Computed values

Formula	Symmetry	Case	Method	Remark	Result
bare NiSi(010), in the setting Pnma, whose b is the shortest axis	-	C atom (bonded to 3 H and O; one of 4 alike) of intact adsorbed Ti(OMe)4, coverage 0.89 per nm²	PBEsol ΔSCF on r²SCAN+rVV10 geometries	not checked against measurements; the thin slab distorts; the surface is metastable, as it has a lower form; partly dissociated, with a bond stretched by over 18%	core-level C 1s binding-energy shift (relative to C bonded to 3 H and O in gaseous Ti(OMe)4, after adding the adsorbate-free surface's work function) -0.48 eV
ZnO	-	potassium incorporated on the zinc sublattice, charge -1, defect conc. 1E20 cm-3, w/o free-carrier scattering	HSE06 (partly with r²SCAN force constants) + T-matrix and Boltzmann transport	the same calculation in r2SCAN missed its lab check on dopants that give free carriers; the defect's scattering is probably a little low; the longest shear waves are probably too slow	average phonon-defect scattering rate at 0.5 THz due to force-constant changes only 0.096 ns⁻¹; average phonon-defect scattering rate at 1 THz due to force-constant changes only 1.3 ns⁻¹
the transition state of the gas-phase protolysis SiHCl2OH + H2O → SiHCl(OH)2 + HCl	-	singlet path	ωB97X-D3(BJ)	-	absolute value of the imaginary frequency 190 cm^-1; overall charge on the first reactant's atoms by Hirshfeld (stockholder) partitioning -0.26 e
amorphous ternary oxide containing gallium and zinc in a mole ratio of 1 to 2	-	Ga atom (bonded to 4 O; 3.55 Å from the defect) at an O vacancy holding one H (charge -1; as H on metal; the missing O was bonded to 1 Ga and 3 Zn; nearest metals Ga at 1.7 Å, Zn at 1.9 Å, Zn at 2.1 Å, Zn at 2.3 Å and Ga at 3.5 Å)	HSE06 on r²SCAN geometries	such values missed their lab check; a learned potential made the glass; metals trap two of the electrons, and in HSE06 such forms are almost never as stable as charge +1	gallium-71 quadrupolar coupling C_Q -4.3 MHz
AlN	-	calcium–hydrogen defect pair (Ca$_{Al}$–H$_{i}$), lowest-energy structure taken separately for each charge	HSE06 hybrid DFT	the pair may not be bound; not checked against measurements	charge-state transition level (0/2-) referenced to the VBM 4.16 eV; d(E$_T$ − E$_V$)/dp, 0/-2 level 9 meV/GPa; d(E$_C$ − E$_T$)/dp, 0/-2 level 35 meV/GPa
single Ti atom adsorbed on the Ir(111) surface at a biaxial tensile strain of 3%	-	-	RPBE	not checked against measurements	adatom migration barrier for hopping in the most favorable direction 0.420 eV
atomic Cl adsorbed on Ru(0001) precovered with 9.8 O per nm²	-	1.02 nm² cell	optB88-vdW//rev-vdW-DF2	the same calculation in rev-vdW-DF2 missed its lab check on clean surfaces	binding energy to the surface (negative if bound) -3.13 eV; change in adsorption energy relative to the clean surface (positive = weaker binding) 0.80 eV
monolayer NbOF$_2$ in the NbOI$_2$ structure	-	relaxed from a polar initial structure	r²SCAN+rVV10	another form is lower than the polar one	lattice constant along the M–O chain axis 3.840 Å; lattice parameter along the halogen-bridged axis 5.926 Å; dimerization amplitude Δd, long minus short M–M distance across the halogen bridges 0.550 Å
gas-phase dissociation LaEt2(OH) → LaEt(OH) + C2H5	-	-	r²SCAN-D4//ωB97X-D3(BJ)	not checked against measurements	BDE at 0 K 2.29 eV
Ni$_2$Al$_3$	P$\bar{3}$m1, #164	vacancy-mediated chromium diffusion, Al-site substitutional–vacancy pair, vacancy also on the Al site	RPBE on r²SCAN geometries	the same calculation in r2SCAN missed its lab check; an upper bound	diffusion activation energy at constant vacancy concentration 0.58 eV
cyclo[C(CH$_2$CH$_3$)CH$_2$CH$_2$CHCH]* → EtCpH* + H* on Rh(100)	-	EtCpH: 1-ethylcyclopentadiene	harmonic transition-state theory on r²SCAN+rVV10//rev-vdW-DF2	the same calculation in rev-vdW-DF2 missed its lab check on barriers	base-10 logarithm of the forward reaction rate constant in s⁻¹ at 200 °C 12.7; base-10 logarithm of the forward reaction rate constant in s⁻¹ at 300 °C 12.7; base-10 logarithm of the forward reaction rate constant in s⁻¹ at 400 °C 12.7; log10 of the reverse rate coefficient in s⁻¹ per surface site at 300 °C, for unit coverages of the reacting species 7.2
amorphous HfO$_2$ with 6.7 OH groups/nm²	-	intact adsorbed TiI4, coverage 0.84 × 10¹⁴ cm⁻²	r²SCAN on r²SCAN+rVV10 geometries	one small patch, and a learned potential made the glass	adsorbate-induced vacuum level shift relative to the adsorbate-free surface 1.32 eV
amorphous mixed oxide of indium, gallium and zinc in the atomic proportions 5:1:6	-	O atom (bonded to 1 In and 2 Zn; 2.79 Å from the defect) at an O vacancy (charge +2; the missing O was bonded to 3 In and 1 Ga; nearest metals In at 2.4 Å, In at 2.5 Å, Ga at 2.6 Å, In at 2.8 Å and Zn at 3.4 Å)	r2SCAN meta-GGA	not checked against measurements; a learned potential made the glass; without the cell's charged background, about 0.2 eV higher per unit of positive charge; with the core hole its sign may differ	O 1s binding energy shift in the initial-state approximation, relative to the O mean in the pristine film -0.39 eV; initial-state O 1s core-level binding energy shift relative to the same atom in the defect-free structure 0.15 eV
N on O's site in amorphous Ga-Zn oxide (Ga:Zn = 5:1)	-	charge -1, as a nitride ion, with N bonded to Ga at 1.82 Å, Ga at 1.84 Å, Ga at 1.86 Å	r2SCAN meta-GGA	a learned potential made the glass	harmonic frequency of the defect's highest localized mode with the host clamped 820 cm^-1; AIM charge q(N) of that atom -1.60 e
MoF$_5$* → MoF$_4$* + F* elementary reaction on Si-terminated Mo$_3$Si ((110) facet) with an F precoverage of 14.8 per nm²	-	A = 1.35 nm²	harmonic transition-state theory on rev-vdW-DF2	this method missed its lab check on clean surfaces' barriers; the layer has a lower arrangement that the search missed; the surface itself rearranges; the layer rearranges into a higher form than its reference, and a lower one may exist; may include a further rebuilding of the surface; only an estimate, as no saddle converged; may be too fast, as any rise to the separated fragments isn't counted	log10 of the reactive sticking probability at 300 °C, assuming no blocking by the layer -13.9
single aluminum adatom at a close-packed step of Pt(100)	-	-	transition-state theory on RPBE with r²SCAN+rVV10's prefactor	the same calculation in r2SCAN+rVV10 missed its lab check on barriers	single-path rate of terrace migration by hopping at 25 °C 6.2e-08 s⁻¹; single-path rate of terrace migration by hopping at 100 °C 0.00069 s⁻¹; single-path rate of terrace migration by hopping at 250 °C 28 s⁻¹; single-path rate of terrace migration by hopping at 400 °C 10000 s⁻¹